Calculations on P on C's site next to vanadium (V, which isn't a vacancy) on Si's site in 4H-SiC in P63mc (4H polytype, charge 0, spin 1, on the quasi-cubic site of C and the quasi-cubic site of Si, about C3v symmetry, nucleus: Si with 4 C at 1.84 to 1.90 Å, 3.17 Å from the atom with the most spin, mean of 6 alike) with r²SCAN on HSE06 geometries (remark: the isotropic part lacks core polarization) yield a Si-29 contact hyperfine constant of -7.83 MHz and a ²⁹Si dipolar hyperfine coupling T (A∥ = a_iso + 2T) of -0.59 MHz.